Computed values

monoclinic hafnium dioxide, N interstitial defect neighboring a H interstitial defect, charge -1, spin 1/2, about C1 symmetry, nucleus: O with 4 Hf at 2.10 to 2.28 Å and 1 H at 2.20 Å, 2.58 Å from the atom with the most spin by PBEsol on HSE06 geometries (remark: this charge is never the stable one) -> ¹⁷O Fermi contact term -9.12 MHz, axial component of the ¹⁷O hyperfine tensor, (A∥ − A_iso)/2 -3.08 MHz, oxygen-17 quadrupole coupling constant (QCC) -1.00 MHz, site spin magnetisation (Voronoi-cell integration) 0.019 electrons
quartz (silicon dioxide) in P3₂21, vacant O site neighboring substitutional Zr on the Si site, charge -1, spin 1/2, about C1 symmetry, nucleus: O with 1 Si at 1.58 Å and 1 Zr at 2.01 Å, 2.01 Å from the atom with the most spin by PBEsol on HSE06 geometries -> ¹⁷O Fermi contact term -0.89 MHz, axial component of the ¹⁷O hyperfine tensor, (A∥ − A_iso)/2 -4.72 MHz, oxygen-17 quadrupole coupling constant (QCC) -2.24 MHz, site spin magnetisation (Voronoi-cell integration) 0.050 electrons
corundum (aluminium oxide), O self-interstitial neighboring an O self-interstitial, charge +1, spin 1/2, about C1 symmetry, nucleus: O with 1 O at 1.33 Å and 2 Al at 1.82 to 2.16 Å, 1.33 Å from the atom with the most spin by r2SCAN on HSE06 geometries (remark: in a test radical the isotropic part was over 25% off the all-electron value) -> ¹⁷O Fermi contact term -32.8 MHz, axial component of the ¹⁷O hyperfine tensor, (A∥ − A_iso)/2 -47.0 MHz
InGaZnO₄ (indium gallium zinc oxide) in P2/m, N interstitial defect, Ga and Zn ordered in rows, charge +2, spin 1/2, about Cs symmetry, nucleus: O with 1 N at 1.33 Å, 1 Ga at 2.09 Å and 2 In at 2.37 to 2.39 Å, 1.33 Å from the atom with the most spin by DD-PBE0 on HSE06 geometries -> ¹⁷O Fermi contact term -19.3 MHz, axial component of the ¹⁷O hyperfine tensor, (A∥ − A_iso)/2 -31.4 MHz, oxygen-17 quadrupole coupling constant (QCC) -11.0 MHz, site spin magnetisation (Voronoi-cell integration) 0.164 electrons
monoclinic zirconium oxide in P2₁/c, substitutional C on the O site, charge -1, spin 1/2, on the O site with 4 Zr at a mean 2.21 Å, about C1 symmetry, nucleus: O with 4 Zr at 2.14 to 2.28 Å, 2.68 Å from the atom with the most spin by DD-PBE0 on HSE06 geometries (remark: this charge is never the stable one) -> ¹⁷O Fermi contact term -5.82 MHz, axial component of the ¹⁷O hyperfine tensor, (A∥ − A_iso)/2 -4.37 MHz, oxygen-17 quadrupole coupling constant (QCC) -0.79 MHz, site spin magnetisation (Voronoi-cell integration) 0.025 electrons
ordered Hf₀.₅Zr₀.₅O₂ in Pc, substitutional Al on the Hf site, polar orthorhombic phase, Hf and Zr in alternate (001) planes, charge 0, spin 1/2, about C1 symmetry, nucleus: O with 2 Hf at 2.01 to 2.23 Å and 1 Zr at 2.17 Å, 2.67 Å from the atom with the most spin by PBEsol on HSE06 geometries (remark: a lower, rearranged state exists) -> ¹⁷O Fermi contact term -7.97 MHz, axial component of the ¹⁷O hyperfine tensor, (A∥ − A_iso)/2 -14.4 MHz, oxygen-17 quadrupole coupling constant (QCC) 1.60 MHz, site spin magnetisation (Voronoi-cell integration) 0.091 electrons
ZnO (zinc(II) oxide), vacant Zn site neighboring a vacant O site, charge +2, spin 1, about Cs symmetry, nucleus: O with 3 Zn at 2.00 to 2.01 Å, with the most spin, mean of 2 alike by PBEsol on HSE06 geometries -> ¹⁷O Fermi contact term -8.48 MHz, axial component of the ¹⁷O hyperfine tensor, (A∥ − A_iso)/2 -27.7 MHz, oxygen-17 quadrupole coupling constant (QCC) -2.86 MHz, site spin magnetisation (Voronoi-cell integration) 0.416 electrons